crystal; system; theory; remark; log10 of the rate constant of the reaction from the adsorbed state in s⁻¹ (250 °C)
clean Ru(0001); "reaction Hf(NMe2)4 → Hf(NMe2)3* + NMe2* (Hf(NMe2)4 = tetrakis(dimethylamido)hafnium) at a full inhibitor layer of ethanethiol (bound by EtSH → C2H5S* + ½ H2; 6.3 per nm²), less one molecule per cell,, 1.57 nm² cell, gas at 10 Pa"; transition-state theory on optB88-vdW//r2SCAN+rVV10; "not checked against measurements; a structure isn't fully relaxed; from a constrained structure, not a true saddle; the inhibitors move aside, over an unknown barrier; with estimated vibrations"; -23.2
SiOCH model surface of methylated a-SiO₂ (2.8 Si-CH₃/nm², 1.4 OH/nm²); reaction Mo(MeCp)(CO)2(NO) → Mo(MeCp)(CO)(NO)* + CO (Mo(MeCp)(CO)2(NO) = dicarbonyl(methylcyclopentadienyl)(nitrosyl)molybdenum), 1.45 nm² cell, gas at 10 Pa; transition-state theory on rev-vdW-DF2//r2SCAN+rVV10; "this method missed its lab check on sticking probabilities; from a constrained structure, not a true saddle; one patch of a glass that a learned potential made; the slab may have a lower form; with estimated vibrations"; -3.7
clean W(110); "reaction [C5H14NSi]* + Zr(NMe2)4 → NMe2* + [C5H14NSi]Zr(NMe2)3* (Zr(NMe2)4 = tetrakis(dimethylamido)zirconium) at a full inhibitor layer of (dimethylamino)trimethylsilane (bound by SiMe3(NMe2) → SiC5H14N* + ½ H2; 2.0 per nm²), 1.48 nm² cell, gas at 10 Pa"; transition-state theory on rev-vdW-DF2//r2SCAN+rVV10; "not checked against measurements; with estimated vibrations"; -12.3
a-HfO₂ with a surface OH coverage of 6.7 per nm²; "reaction PhSH → SPh* + H* (by S-H scission; PhSH = benzenethiol), 1.19 nm² cell, gas at 10 Pa"; transition-state theory on optB88-vdW//r2SCAN+rVV10; "r2SCAN+rVV10 missed its lab check on sticking probabilities; one patch of a glass that a learned potential made; with estimated vibrations"; 12.0